Computed values

Formula & Space group & Functional & Result \\
\hline
Fe$_2$CoNi$_5$ & P4/mmm & PET-OMat-S (machine-learned potential) & elastic stiffness c44 132.5 GPa \\
Cd$_4$N & Pm$\bar{3}$m & LDA & N(E$_F$) 0.476 states/eV per atom \\